{"formula": "Mg3Ag8", "sg": "C2/m", "xc": "r²SCAN", "calculated energy gap [eV]": 0.00}
{"formula": "YP5O14", "sg": "P1", "xc": "r²SCAN", "calculated energy gap [eV]": 6.24}
{"formula": "Y5CoSe4", "sg": "I4/m", "xc": "HSE06", "calculated energy gap [eV]": 0.20}
{"formula": "bismuth-II", "xc": "r²SCAN+rVV10", "calculated energy gap [eV]": 0.00, "experimental value": "Bi (phase not stated): band gap = 0.8 eV (monolayer, planar honeycomb bonded to SiC(0001), topologically nontrivial gap)"}
{"formula": "ordered Ba0.5Sr0.5Cu2Si", "sg": "P-6m2", "xc": "r²SCAN", "calculated energy gap [eV]": 0.00}
{"formula": "CsMnInF6", "sg": "Imma", "xc": "HSE06", "calculated energy gap [eV]": 3.51}
{"formula": "SrZn(AsO4)(OH)", "sg": "P212121", "xc": "HSE06", "calculated energy gap [eV]": 4.87}
{"formula": "RhSb2O6", "sg": "P42/mnm", "xc": "r²SCAN", "calculated energy gap [eV]": 0.00}
{"formula": "FeNi", "sg": "Pmmn", "xc": "HSE06", "calculated energy gap [eV]": 0.00}
{"formula": "LuCrO4", "sg": "I4122", "xc": "HSE06", "calculated energy gap [eV]": 1.89}
{"formula": "TiVO4", "sg": "Cm", "xc": "GW (G0W0@r²SCAN)", "calculated energy gap [eV]": 1.10}
{"formula": "Mg2Pd5Bi", "sg": "I4/mmm", "xc": "r²SCAN", "calculated energy gap [eV]": 0.00}
{"formula": "Sc2CoPdC", "sg": "P4/mmm", "xc": "r²SCAN", "calculated energy gap [eV]": 0.00}
{"formula": "Tl4Ra3O9", "sg": "R32", "xc": "HSE06", "calculated energy gap [eV]": 0.58}
{"formula": "Pb2SBr2", "sg": "Cmcm", "xc": "HSE06", "calculated energy gap [eV]": 2.39}
{"formula": "Sr2HfGeO6", "sg": "P4/mmm", "xc": "HSE06", "calculated energy gap [eV]": 3.97}
{"formula": "KCoIrSe3", "sg": "P21/m", "xc": "HSE06", "calculated energy gap [eV]": 1.90}
{"formula": "Na2LiTaS4", "sg": "P-42m", "xc": "r²SCAN+rVV10", "calculated energy gap [eV]": 3.48}
{"formula": "AgBS2", "sg": "I-42d", "xc": "HSE06", "calculated energy gap [eV]": 3.01}
{"formula": "KLiTcF6", "sg": "P-31c", "xc": "HSE06", "calculated energy gap [eV]": 4.48}
{"formula": "AcNF", "sg": "C2/m", "xc": "HSE06", "calculated energy gap [eV]": 1.56}
{"formula": "BaPd4SnP2", "sg": "P4/mmm", "xc": "HSE06", "calculated energy gap [eV]": 0.00}
{"formula": "Cs2KI3", "sg": "P-3m1", "xc": "HSE06", "calculated energy gap [eV]": 4.93}
{"formula": "syngenite (K2Ca(SO4)2·H2O)", "xc": "HSE06", "calculated energy gap [eV]": 7.45}